r2SCAN+rVV10 run on Cs2 Li1 Np2 S6 (space group C2/m) finished: mean Bader basin volume (Cs) = 37.1 Å³, mean Bader basin volume (Li) = 4.2 Å³, mean Bader basin volume (Np) = 18.6 Å³, mean Bader basin volume (S) = 33.2 Å³
r2SCAN meta-GGA run on In1 Mg3 Pt2 (space group Cmmm) finished: mean Bader basin volume (Mg) = 5.9 Å³, mean Bader basin volume (Pt) = 30.5 Å³, mean Bader basin volume (In) = 25.4 Å³
r2SCAN meta-GGA run on Nb12PtZn3 (space group Pmmm) finished: mean Bader basin volume (Nb) = 16.9 Å³, mean Bader basin volume (Pt) = 22.9 Å³, mean Bader basin volume (Zn) = 16.2 Å³
r2SCAN meta-GGA run on Ba2YSn2F11 (space group P32) finished: mean Bader basin volume (Ba) = 24.4 Å³, mean Bader basin volume (Y) = 12.2 Å³, mean Bader basin volume (Sn) = 21.8 Å³, mean Bader basin volume (F) = 15.3 Å³
r2SCAN meta-GGA run on Au6 Ga1 Zn6 (space group P6/mmm) finished: mean Bader basin volume (Au) = 21.0 Å³, mean Bader basin volume (Zn) = 11.7 Å³, mean Bader basin volume (Ga) = 16.6 Å³
r2SCAN+rVV10 run on Si6O7Cl10 (space group P21/m) finished: mean Bader basin volume (Si) = 3.2 Å³, mean Bader basin volume (O) = 17.5 Å³, mean Bader basin volume (Cl) = 33.0 Å³
r2SCAN+rVV10 run on As2 Ga2 Sr1 (space group R-3m) finished: mean Bader basin volume (Sr) = 19.2 Å³, mean Bader basin volume (Ga) = 19.0 Å³, mean Bader basin volume (As) = 31.7 Å³
r2SCAN+rVV10 run on S4 Se2 W3 (space group P3m1) finished: mean Bader basin volume (W) = 13.2 Å³, mean Bader basin volume (Se) = 24.2 Å³, mean Bader basin volume (S) = 21.9 Å³